{"compound": "rutile GeO₂", "space_group": "P4₂/mnm", "system": "substitutional Au impurity at the Ge site (Au(Ge)), charge -1, spin 1, about D2h symmetry, nucleus: Ge with 6 O at 1.81 to 1.92 Å, 3.47 Å from the atom with the most spin, mean of 4 alike", "method": "r²SCAN on HSE06 geometries", "⁷³Ge quadrupolar coupling constant [MHz]": 29.9, "∫(ρ↑ − ρ↓) dV over the atom's Voronoi cell [electrons]": 0.004}